Task: estimate the r2SCAN+rVV10 result for CsTiAt₃ (space group P6₃/mmc).
Answer: enthalpy of formation -1.06 eV/atom

Task: estimate the r²SCAN result for BaAuZn₂P (space group I4mm).
Answer: Drude plasma frequency 4.12 eV, vF,rms 7.56 ×10⁵ m/s, ρ0λ product 22.9 ×10⁻¹⁶ Ω m², lowest free-carrier plasma energy 1.87 eV, maximum Drude plasma frequency 4.87 eV and ρλ product along the best axis 16.5 ×10⁻¹⁶ Ω m²

Q: What does r²SCAN give for HfZr₃C₂Se₂ (space group P3m1)?
A: The nearest-neighbour Hf–C distance is 2.30 angstrom, the nearest-neighbour Zr–C distance is 2.33 angstrom, the nearest-neighbour Hf–Se distance is 2.77 angstrom and the nearest-neighbour Zr–Se distance is 2.79 angstrom.

Task: estimate the r²SCAN result for K₅HF₄ (space group C2/m).
Answer: principal EFG component Vzz at the H site -0.013 ×10²¹ V/m², asymmetry parameter of the electric field gradient at H 0.39, H quadrupolar coupling constant CQ (absolute value) 0.0009 MHz and H NQR frequency ν_NQR (highest line) 0.0008 MHz

Task: estimate the r2SCAN+rVV10 result for RbInAl₂Cl₈ (space group R3̄).
Answer: In quadrupolar coupling constant CQ (absolute value) 8.73 MHz, In NQR frequency ν_NQR (highest line) 1.45 MHz, principal EFG component Vzz at the Al site -0.20 ×10²¹ V/m², asymmetry parameter of the electric field gradient at Al 0.00, Al quadrupolar coupling constant CQ (absolute value) 0.722 MHz and Al NQR frequency ν_NQR (highest line) 0.216 MHz

Task: estimate the HSE06 result for K4Au6S5 (space group P-62c).
Answer: calculated direct gap Eg^dir 2.29 eV, calculated band gap with SOC 2.17 eV and calculated smallest same-k valence-to-conduction gap with SOC 2.17 eV

Q: What does r²SCAN give for Ti₃Co (space group Cmcm)?
A: The magnetization M is 0.00 Bohr magnetons per atom.

Task: estimate the r²SCAN result for SrPt₂Al₂ (space group P4/nmm).
Answer: Drude plasma frequency 4.89 eV, vF,rms 6.34 ×10⁵ m/s, ρ0λ product 13.7 ×10⁻¹⁶ Ω m², lowest free-carrier plasma energy 3.43 eV, maximum Drude plasma frequency 5.48 eV and ρλ product along the best axis 10.7 ×10⁻¹⁶ Ω m²

Task: estimate the r²SCAN result for La₃AuGeS₇ (space group P6₃).
Answer: electron effective mass m* 1.10 m_0

Q: What does r2SCAN+U give for KV(CO₃)(PO₄) (space group P2₁)?
A: The mean atoms-in-molecules (AIM) basin volume for K is 21.3 Å³, the mean atoms-in-molecules (AIM) basin volume for V is 7.0 Å³, the mean atoms-in-molecules (AIM) basin volume for C is 3.1 Å³, the mean atoms-in-molecules (AIM) basin volume for P is 2.7 Å³ and the mean atoms-in-molecules (AIM) basin volume for O is 15.5 Å³.

Q: What does r²SCAN give for SrPt₅Si₃ (space group Cmcm)?
A: The bare conduction-electron plasma energy Ep is 3.29 eV, the minimum unscreened plasma energy over polarizations is 2.58 eV, the lowest plasmon energy ħω_pl is 16.75 eV, the solar absorptance of an opaque sample is 47 %, the luminous transmittance T_lum for a 10 nm thin film is 28 % and the width of the hyperbolic frequency range is 0.00 eV.

Task: estimate the r²SCAN result for YPt₃Sn (space group I4mm).
Answer: Y 4d electron count per atom (filled states) 1.9, occupied Y 4d band centre relative to EF -3.18 eV, Pt 5d electron count per atom (filled states) 9.0, occupied Pt 5d band centre relative to EF -3.48 eV, Sn 5s electron count per atom (filled states) 1.4 and occupied Sn 5s band centre relative to EF -8.20 eV

Q: What does r²SCAN give for BaAg₂Au₂ (space group I4/mmm)?
A: The ε″ (interband, 0.5 eV) is 49, the ε″ (interband, 0.75 eV) is 58, the ε″ (interband, 1 eV) is 34, the ε″ (interband, 1.25 eV) is 16, the ε″ (interband, 1.5 eV) is 9.0 and the ε″ (interband, 2 eV) is 7.1.

Task: estimate the r²SCAN result for NaCaZnScSi₄O₁₂ (space group C2).
Answer: me* at 20° from [101̄] 0.45 m_0, me* along b 0.48 m_0 and me* at 15° from [101] 0.50 m_0

Task: estimate the r²SCAN result for AgCd₂(BO₃)₂ (space group P1̄).
Answer: electron effective mass me* at 8° from a 4.7 m_0, me* at 14° from [111] 9.9 m_0 and me* at 17° from [011̄] 37 m_0

Q: What does r2SCAN+rVV10 give for AuSbTe₂ (space group R3̄m)?
A: The ⟨q_Bader⟩(Au) is -0.24 e, the ⟨q_Bader⟩(Sb) is 0.41 e and the ⟨q_Bader⟩(Te) is -0.09 e.

Q: What does r2SCAN+rVV10 give for C₁₀H₁₂CdCl₂CuN₄O₇ (space group P1̄)?
A: The density-of-states mass of conduction electrons is 14 m_0, the conduction-band effective DOS at room temperature is 1.3e+21 cm⁻³, the ΔE to next CB (same spin) is 0.01 eV, the separation between the spin-up and spin-down conduction band minima is 0.24 eV, the hole DOS effective mass is 14 m_0 and the effective density of states at the valence band edge at room temperature is 1.2e+21 cm⁻³.

Task: estimate the r²SCAN result for Pd₆Zn (space group R3̄m).
Answer: average imaginary part of the interband relative permittivity (800–2500 nm) 45

Q: What does r²SCAN give for α-AlF3 (space group R-3c)?
A: The hole effective mass in the ab plane is 6.6 m_0 and the c-axis hole effective mass is 4.1 m_0.

Q: What does r²SCAN give for Ti₃Cu₂Al₄ (space group C2/m)?
A: The elastic stiffness constant C44 is 97.5 GPa, the elastic stiffness constant C55 is 81.8 GPa, the elastic stiffness constant C66 is 88.1 GPa, the elastic stiffness constant C15 is -9.0 GPa, the elastic stiffness constant C25 is -4.4 GPa and the elastic stiffness constant C35 is -11.4 GPa.

Q: What does r²SCAN give for Ca2CuZn4Ga3 (space group P-4m2)?
A: The DOS(EF) is 0.42 per eV per atom.

Q: What does r²SCAN give for LaIrGa (space group Pnma)?
A: The Drude plasma frequency is 3.51 eV, the vF,rms is 3.92 ×10⁵ m/s, the ρ0λ product is 16.8 ×10⁻¹⁶ Ω m², the lowest free-carrier plasma energy is 2.31 eV, the maximum Drude plasma frequency is 4.30 eV and the ρλ product along the best axis is 11.4 ×10⁻¹⁶ Ω m².

Task: estimate the r²SCAN result for KHAs₂O₆ (space group P2₁/c).
Answer: me* along b 0.45 m_0, me* at 3° from the ab-plane normal 0.55 m_0 and electron effective mass me* at 3° from a 0.74 m_0

Task: estimate the r2SCAN+rVV10 result for Rb₃Ti₃P₇S₂₅ (space group P6₃).
Answer: ⟨q_Bader⟩(Rb) 0.87 e, ⟨q_Bader⟩(Ti) 1.87 e, ⟨q_Bader⟩(P) 1.67 e and ⟨q_Bader⟩(S) -0.80 e